Calculations on an O atom (bonded to 1 Ga and 2 Zn at 1.83 to 1.96 Å) in amorphous form of InGaZnO4 (defect-free, quenched sample 2) with LAK on r2SCAN geometries (remark: such values missed their lab check; a learned potential made the glass) yield a ¹⁷O quadrupole coupling C_Q (eQV_zz/h) of 4.80 MHz.